DFT results

dielectric-dependent range-separated hybrid r²SCAN gives OH on S's site in free-standing monolayer MoSSe (Janus 2H) (remark: depends on the cell's size; a charge is only barely stable; such values missed their lab check) a transition level ε(0/-1) measured from the VBM of 2.46 eV, a transition level ε(0/-1) measured down from the CBM of 0.14 eV and an absolute (0/-1) transition level (vacuum level = 0) of -3.88 eV.

rev-vdW-DF2 predicts that CH3CH2I(ads) → CH2CH2I(ads) + H(ads) on Rh(111) at a CO precoverage of 9.9 nm⁻² (1.01 nm² cell) (remark: this method missed its lab check on clean surfaces' barriers) has a transition-state energy relative to the adsorbed reactant of 1.31 eV, an activation energy of the reverse reaction from the separately adsorbed products of 0.44 eV, a transition-state energy referenced to the vapor-phase reactant of 0.43 eV and a transition-state energy relative to that on the clean surface, both referenced to the gas phase of 1.58 eV.

harmonic transition-state theory on r²SCAN+rVV10//rev-vdW-DF2 predicts that the reaction AlF2* → AlF* + F* on Al-terminated NiAl(100) (remark: the same calculation in rev-vdW-DF2 missed its lab check on barriers) has a log₁₀ of the forward rate constant k_f (s⁻¹) at 200 °C of 7.1, a log₁₀ of the forward rate constant k_f (s⁻¹) at 300 °C of 8.1, a log₁₀ of the forward rate constant k_f (s⁻¹) at 400 °C of 8.8 and a common logarithm of the rate constant of the back reaction in s⁻¹ per site, at 300 °C and unit coverages of 4.7.

r²SCAN-D4/SMD//B3LYP-D4 gives the aqueous cleavage of the Si-O bond of SiF-O at a corner of the cube Si8O12, whose other corners bear H (a cluster model of SiO2) by water (3 further explicit waters, in pure water, associative path) (remark: this method missed its lab check) a Gibbs free energy barrier at 25 °C (largest rise from the reactants or any preceding minimum) of 58.6 kJ/mol and a base-10 logarithm of the per-bond Eyring rate (s⁻¹) in neat water at 25 °C of 2.5.

r²SCAN+rVV10 gives Be/Ti co-doped zinc-blende GaN (16.7% Be and 16.7% Ti, as fractions of cation sites) (stress-free, one quasi-random Ga32Be8Ti8N48 cell) an effective coordination of Ga atoms of 4.0, an average bond distance of Ga to its bonded neighbors of 1.941 Å, an effective coordination of Ti atoms of 4.0, an average bond distance of Ti to its bonded neighbors of 1.917 Å, an effective coordination of Be atoms of 3.8 and an average bond distance of Be to its bonded neighbors of 1.805 Å.

r2SCAN meta-GGA gives a Zn atom (bonded to 5 O; to 4 O without the defect; 3.44 Å from the defect) at an O vacancy (charge +2; the missing O was bonded to 1 In and 3 Zn; nearest metals Zn at 2.0 Å, Zn at 2.0 Å, In at 2.4 Å, Zn at 2.5 Å and Zn at 2.9 Å) in amorphous phase of In-Ga-Zn-O with 1:3:6 cation stoichiometry (remark: such values missed their lab check; a learned potential made the glass) a QCC C_Q for Zn-67 of -17.3 MHz and an electric field gradient asymmetry parameter of 0.72.

DD-PBE0 on HSE06 geometries gives a beryllium substitutional paired with an oxygen substitutional (Be_C–O_C) in cubic diamond (C) (charge +1, spin 1/2, about Cs symmetry, nucleus: C with 3 C at 1.50 to 1.51 Å and 1 Be at 1.75 Å, with the most spin) a ¹³C isotropic hyperfine parameter a_iso of 61.0 MHz, a ¹³C anisotropic hyperfine parameter b (A∥ = a + 2b) of 36.5 MHz and a Voronoi spin population of the atom of 0.293 electrons.

B3LYP-D4/C-PCM with no outer waters gives aqueous [VO(C6H5O7)(OH)(H2O)]⁻ (distorted octahedral, singlet, ligand bound by 1 alcohol O and 2 carboxyl O, protonated at carboxyl O; ligand, in any protonation state: citrate) a length of the O–H bond to the most positive H atom of 0.972 Å, a zero-point energy (ZPE) of 423.0 kJ/mol and a V coordination number of 6.

HSE06 on r²SCAN geometries gives an O atom (neighbours Ga at 1.86 Å (which has 4 O), Ga at 1.98 Å (5 O), Zn at 2.01 Å (4 O), Zn at 2.18 Å (5 O); 3.94 Å from the defect) at interstitial H (charge -1; as H on metal; nearest metals Zn at 1.6 Å, Zn at 1.7 Å, Ga at 3.2 Å, Ga at 3.2 Å and Ga at 3.5 Å) in a-GaZnO (Ga:Zn = 1:1) (remark: such values missed their lab check; a learned potential made the glass; usually not the lowest form at this charge; includes a lasting rearrangement of the glass; the sign means little, as η is near 1) a ¹⁷O NMR quadrupolar coupling parameter C_Q of 3.18 MHz and an electric field gradient asymmetry parameter of 0.89.

HSE06 on r²SCAN geometries predicts that substitutional Cu on the In site at the P-core 90° Shockley partial in InP (space group F-43m) (Burgers vector 1/6⟨112⟩, line along ⟨110⟩, glide plane (111), core structure: glide set, with the double-period reconstruction, one defect per 16.7 Å of line) (remark: not checked against measurements) has a lowest-formation-energy charge state in the dislocation core, E_F at midgap of -2 e, a lowest-formation-energy charge state in the bulk crystal, E_F at midgap of -2 e, a Fermi level above the bulk VBM at which the defect in the bulk changes between charge states 0 and -1 of 0.21 eV and a Fermi level above the bulk VBM at which the defect in the bulk changes between charge states -1 and -2 of 0.65 eV.

HSE06 ΔSCF on r²SCAN geometries predicts that hafnium substituting for aluminum paired with magnesium substituting for aluminum (Hf_Al–Mg_Al) in rhombohedral LaAlO3 (space group R-3c) (charge 0, atom: Hf with 6 O at 1.98 to 2.03 Å, part of the defect) (remark: such values missed their lab check, which had only other elements; the frozen core may make Hf's shifts 10 to 20% too large) has a Hf 4f binding energy minus that of hafnium substituting for aluminum in charge state +1 of -0.23 eV.

r2SCAN meta-GGA gives hafnium substituting for silicon paired with an oxygen interstitial (Hf_Si–O_i) in α-quartz SiO2 (in its lowest form at each charge) (remark: not checked against measurements) a transition level ε(0/-1) measured from the VBM of 2.53 eV, a pressure coefficient of ε(0/-1) − E_V of 20 meV/GPa and a pressure coefficient of the (0/-1) transition level relative to the conduction band, as depth below the CBM of 73 meV/GPa.